DFT results

formula  symmetry  case  method  remark  result
clean β-Si₃N₄(101̄0) surface  -  Br atom (bonded to H, and to Si of the surface) of intact adsorbed HBr, coverage 0.76 per nm²  r²SCAN on r²SCAN+rVV10 geometries  at best metastable, as a reacted form is lower; less sure, as electrons probably drifted into a level that the hole pulls down  Bader atomic charge q(Br) in the core-hole final state, hole charge counted 0.34 e; number of electrons gained by the adsorbate on core-hole formation from Bader analysis, which overestimates the charge transfer 0.31
RhSi  Pnma, No. 62  Br hopping between interstitial positions, at rest Br takes a site of Si and pushes that atom out, at the highest saddle for diffusion in three dimensions, Br next to 3 Rh and 3 Si, host Si displaced off the lattice sites  DFT (r2SCAN)  -  Bader charge on Br -0.43 e; Br Bader volume 16.7 Å3
hydroxyl-covered (0001) face of alpha-Al₂O₃ bearing 15.3 bridged OH groups per square nanometre  -  Br atom (in AlBr2; bonded to Al; accepting an H bond from O; one of 2 alike) of the adsorbed product of the step O-H* + AlBr3 → O-AlBr2* + HBr, coverage 0.73 per nm²  r²SCAN on r²SCAN+rVV10 geometries  the product may have lower forms  atoms-in-molecules (AIM) charge on Br in the ground state -0.78 e; Bader atomic charge q(Br) in the core-hole final state, hole charge counted 0.02 e; number of electrons gained by the adsorbate on core-hole formation from Bader analysis, which overestimates the charge transfer 0.15; range of initial-state Br 3d5/2 core-level shifts among like atoms (max − min) 0.17 eV
VSi₂  P6₂22, No. 180  bound Br–vacancy pair, with the vacancy on the Si site,, Br next to 5 V and 9 Si  DFT (r2SCAN)  -  Bader charge on Br -0.75 e; Br Bader volume 16.7 Å3